Computed values

## monoclinic hafnium oxide, niobium incorporated on the hafnium sublattice next to hydrogen at an interstitial site, charge -1, spin 1/2, about C1 symmetry, nucleus: O with 2 Hf at 2.01 to 2.09 Å, 1 Nb at 2.10 Å and 1 H at 2.13 Å, 2.1 Å from the atom with the most spin
hybrid DFT (HSE06) results
¹⁷O A_iso: 2.78 MHz
A_dip(¹⁷O) (A∥ = A_iso + 2A_dip): -4.15 MHz
oxygen-17 quadrupole coupling constant (QCC): -2.00 MHz
quadrupole asymmetry parameter: 0.74
Voronoi spin population of the atom: 0.035 electrons
p contribution to the site's PAW-sphere spin magnetisation: 0.008 electrons

## θ-alumina (space group C2/m, monoclinic), fluorine incorporated on the oxygen sublattice next to nitrogen incorporated on the oxygen sublattice, charge +1, spin 1/2, on the O site with 3 Al at a mean 1.83 Å and the O site with 3 Al at a mean 1.79 Å, about C1 symmetry, nucleus: O with 3 Al at 1.76 to 1.90 Å, 2.62 Å from the atom with the most spin
PBEsol on HSE06 geometries results
¹⁷O A_iso: -18.8 MHz
A_dip(¹⁷O) (A∥ = A_iso + 2A_dip): -13.5 MHz
oxygen-17 quadrupole coupling constant (QCC): 2.32 MHz
Voronoi spin population of the atom: 0.082 electrons

## monoclinic zirconia (space group P21/c, monoclinic), germanium incorporated on the zirconium sublattice next to tantalum incorporated on the zirconium sublattice, charge 0, spin 1/2, about C1 symmetry, nucleus: O with 1 Ge at 1.84 Å and 2 Zr at 2.12 to 2.16 Å, 1.84 Å from the atom with the most spin
DD-PBE0 on HSE06 geometries results
remark: this charge is never the stable one
¹⁷O A_iso: -66.1 MHz
A_dip(¹⁷O) (A∥ = A_iso + 2A_dip): -13.3 MHz
oxygen-17 quadrupole coupling constant (QCC): -4.59 MHz
Voronoi spin population of the atom: 0.082 electrons